compound, space group, method, mean atomic volume [A^3/atom]
CuAg3Bi2O6, Pc, DFT (PBEsol), 14.6
LiInI4O12, P-1, HSE06+D3, 15.0
orthorhombic ordered Rb₂Zr₀.₅Ti₀.₅Sb₂, I222, DFT (PBEsol), 40.8
monoclinic AlB₂P₂As, C2, DFT (PBEsol), 14.8